Calculated properties

At the TM level, an atomically thin sheet of ScSb$_5$Se$_6$Te$_3$ (Cm) (number of layers: 1) (remark: doubtful) shows an IP of 4.73 eV.